Computed values

We ran RPBE//rev-vdW-DF2 on RhCl* dissociation to Rh* and Cl* on the Rh(100) surface and found that its barrier height from the adsorbed reactant to the transition state is 0.41 eV.
We ran r2SCAN+rVV10//rev-vdW-DF2 on the surface reaction CHCHCCHC_ads → CHCCHC_ads + CH_ads over Ir(100) (remark: the same calculation in rev-vdW-DF2 missed its lab check) and found that its barrier height from the adsorbed reactant to the transition state is 1.28 eV.